Computed values

Task: estimate the BLYP result for neutral interstitial tellurium (Te_i) in Hf2Sn2S7Te (Cm) (24-atom host supercell, chemical potentials taken from the elemental phases) (remark: doubtful: it includes the strain energy of another functional's geometry).
Answer: E_form 1.95 eV

Task: estimate the MACE-MPA-0 (machine-learned potential) result for a neutral oxygen monovacancy (V_O) in BeZnO2 (I-42d) (32-atom host supercell, chemical potentials taken from the elemental phases).
Answer: E_form 5.37 eV

Q: What does DFT-PBEsol give for neutral antisite magnesium on the zinc sublattice (Mg_Zn) (site 1 of 2) in MgZn3O4 (I-42m) (32-atom host supercell, chemical potentials taken from the elemental phases)?
A: The E_form is -2.41 eV.

Task: estimate the PET-OMAD-S (machine-learned potential) result for a neutral nitrogen monovacancy (V_N) (next to 5 Nb and 1 Ta) in TaNb3N4 (Pmm2) (32-atom host supercell, chemical potentials taken from the elemental phases).
Answer: E_form 2.28 eV

Q: What does DFT-PBEsol give for a neutral N vacancy (next to 1 In and 5 Sc) in Sc5InN6 (C2/m) (36-atom cell, from the pure elements)?
A: The E_form is 2.79 eV.

Task: estimate the DFT-PBEsol result for a neutral antimony monovacancy (V_Sb) (8-fold site) in CuZr2Sb3 (P-4m2) (24-atom host supercell, chemical potentials taken from the elemental phases).
Answer: E_form 3.50 eV

Task: estimate the DFT-PBEsol result for a neutral hydrogen interstitial defect (H_i) in Zn2La (Fd-3m) (24-site supercell, μ_Zn at the Zn-rich limit) (remark: doubtful: it includes the strain energy of another functional's geometry).
Answer: E_form -0.19 eV

Task: estimate the r²SCAN+rVV10 result for a neutral yttrium monovacancy (V_Y) in YCI (C2/m) (24-atom host supercell, chemical potentials taken from the elemental phases) (remark: doubtful: it includes the strain energy of another functional's geometry).
Answer: E_form 4.26 eV